Simulation summary

Compound & Space group & System & Functional & Remark & Result & experiment \\
\hline
amorphous Ga-Zn oxide (Ga:Zn = 5:1) & - & O atom (bonded to 2 Ga and 1 Zn at 1.85 to 2.02 Å), defect-free, quenched sample 8 & LAK on r2SCAN geometries & such values missed their lab check; a learned potential made the glass & quadrupole coupling C_Q of ¹⁷O 5.37 MHz & - \\
monoclinic HfO$_{2}$ & - & defect pair of a titanium-on-hafnium substitution and interstitial nitrogen, charge 0, spin 1/2, about C1 symmetry, nucleus: Hf with 7 O at 2.05 to 2.54 Å and 1 N at 2.45 Å, 2.45 Å from the atom with the most spin & DFT-HSE06 & this charge is never the stable one & net spin on the atom (in its Voronoi cell) 0.017 electrons; net p spin on the atom (in its PAW sphere) 0.001 electrons; net d spin on the atom (in its PAW sphere) 0.011 electrons & - \\
beta-Ga$_{2}$O$_{3}$ & C2/m & iridium-on-gallium substitution, Ga site type: 6 × O at mean 2.00 Å, spin polarization 1 μB at q = +1 and 0 μB at q = 0 & DFT-r2SCAN & this method missed its lab check & transition level above valence band (+1/0) 1.65 eV; transition level below conduction band (+1/0) 1.37 eV & Ga2O3 (C2/m): defect level below the conduction band 2.25 eV (single crystal, for Ir, deep donor, Ir3+/Ir4+, Ga(II) site, optical threshold, photoinduced IR absorption) \\
P_Si at the coincidence-site-lattice interface between Si-terminated CoSi$_{2}$(111) and N-terminated wurtzite AlN(000$\bar{1}$) & - & 1 solute per 1.10 nm², 9:13 surface unit cell match, twist angle 13.9°, AlN strain 0.7% and 0.7% & DFT-PBEsol & the same calculation in r2SCAN missed its lab check; an idealized interface, with no sites tried inside the AlN; the conductor would break within itself first & Rice-Wang change in the work of separation per solute atom (negative if embrittling) (solute on the CoSi2 fracture surface) -0.76 eV & - \\